Computed values

We ran TASK on r²SCAN+rVV10 geometries on a shorted capacitor of wurtzite AlN (0001) between Ru(0001) electrodes (8 cation planes thick, hcp Ru strained to fit the film, abrupt single-domain model, with 1 N added for each outermost cation at its top interface) (remark: not checked against measurements) and found that its shift in the average of the top and bottom electron barriers on switching the polarization from down to up is -0.07 eV.
We ran PBEsol on r²SCAN+rVV10 geometries on a shorted capacitor of wurtzite Al0.67Sc0.33N (0001) between W(110) electrodes (8 cation planes thick, ordered alloy with zigzag chains of the rarer cation, bcc W strained to fit the film, abrupt single-domain model, with 1/3 N added for each outermost cation at its top interface) (remark: not checked against measurements) and found that its shift in the average of the top and bottom electron barriers on switching the polarization from down to up is -0.07 eV and its Eup − E_down per unit area is -0.72 J/m².
We ran r²SCAN+rVV10 on a ferroelectric o-phase (Pca21) ZrO2 (111) layer between two grounded Ru (0001) contacts (6 cation planes thick, hcp Ru strained to fit the film, abrupt single-domain model, polarization counted from cubic fluorite, with 1 O added for each outermost cation at its top interface) (remark: not checked against measurements) and found that its shift in the average of the top and bottom electron barriers on switching the polarization from down to up is -0.32 eV, its Eup − E_down per unit area is -0.52 J/m² and its top-electrode bias that makes the up and down polarization states degenerate, to first order is 0.86 V.
When a ferroelectric o-phase (Pca21) HfO2 (111) layer between two grounded Ru (0001) contacts (6 cation planes thick, hcp Ru strained to fit the film, abrupt single-domain model, polarization counted from cubic fluorite, with 1/2 O removed for each outermost cation at its top interface) is calculated with r²SCAN+rVV10 (remark: not checked against measurements), the shift in the average of the top and bottom electron barriers on switching the polarization from down to up is -0.21 eV, the Eup − E_down per unit area is -0.12 J/m² and the top-electrode bias that makes the up and down polarization states degenerate, to first order is 0.19 V.
We ran PBEsol on r²SCAN+rVV10 geometries on a ferroelectric o-phase (Pca21) ZrO2 (001) layer between two grounded Mo (110) contacts (8 cation planes thick, bcc Mo strained to fit the film, abrupt single-domain model, polarization counted from cubic fluorite, with 1/2 N added for each outermost cation at its top interface) (remark: not checked against measurements) and found that its shift in the average of the top and bottom electron barriers on switching the polarization from down to up is -0.33 eV and its Eup − E_down per unit area is 0.06 J/m².
We ran TASK on r²SCAN+rVV10 geometries on a shorted capacitor of wurtzite Al0.67Sc0.33N (0001) on Pt(111) and under W(110) (8 cation planes thick, ordered alloy with zigzag chains of the rarer cation, fcc Pt and bcc W strained to fit the film, abrupt single-domain model) (remark: not checked against measurements; an electrode reconstructed) and found that its shift in the average of the top and bottom electron barriers on switching the polarization from down to up is 0.02 eV.
We ran r²SCAN+rVV10 on an orthorhombic (Pca2_1) HfO2(001) ferroelectric capacitor with Ti-terminated TiN(111) electrodes at zero bias (8 cation planes thick, rock-salt TiN strained to fit the film, abrupt single-domain model, polarization counted from cubic fluorite, with 1/2 O removed and 1/2 F added for each outermost cation at its top interface) (remark: not checked against measurements) and found that its shift in the average of the top and bottom electron barriers on switching the polarization from down to up is -0.28 eV, its Eup − E_down per unit area is -0.20 J/m² and its top-electrode bias that makes the up and down polarization states degenerate, to first order is 0.19 V.
We ran RPBE on r²SCAN+rVV10 geometries on a wurtzite Al0.67Sc0.33N(0001) capacitor with short-circuited Pt(111) electrodes (8 cation planes thick, ordered alloy with zigzag chains of the rarer cation, fcc Pt strained to fit the film, single domain, with 1/3 F added for each outermost cation at its top interface) (remark: not checked against measurements; an interface reacted) and found that its shift in the average of the top and bottom electron barriers on switching the polarization from down to up is -0.74 eV and its Eup − E_down per unit area is 0.09 J/m².